{"formula": "IrPdCaO6", "sg": "P-31c", "case": "at 600 K", "xc": "r²SCAN", "lattice thermal conductivity κL [W m⁻¹ K⁻¹]": 4.7, "lattice thermal conductivity κl in the absence of isotopic disorder [W m⁻¹ K⁻¹]": 4.7, "lattice thermal conductivity at a crystallite size of 100 nm [W m⁻¹ K⁻¹]": 3.8, "thermal diffusivity of the lattice [mm²/s]": 1.6, "ρc_v [MJ/(m³ K)]": 2.98, "anharmonic phonon line width in % of frequency (heat-capacity-weighted average)": 2.0}